Simulation summary

With HSE06 on r²SCAN+rVV10 geometries, we obtain for Si-doped rocksalt GaN with Si on 12.5% of cation sites and charge-compensating cation vacancies on 4.17% (unstressed, disorder represented by a single Ga$_{40}$Si$_{6}$N$_{48}$ quasirandom cell) (remark: not checked against measurements) a ΔE$_{v}$ relative to wurtzite (anion alignment) of -0.74 eV and a CBM offset from the wurtzite phase with alignment at the anions of -1.10 eV.
With HSE06 on r²SCAN+rVV10 geometries, we obtain for layered hexagonal (held flat) AlN with Ca on 4.17% of the cation sites and Ti on 4.17% of the cation sites (stress-free, one quasi-random Al44Ca2Ti2N48 cell) (remark: not checked against measurements) a ΔE$_{v}$ relative to wurtzite (anion alignment) of 0.79 eV and a CBM offset from the wurtzite phase with alignment at the anions of -0.39 eV.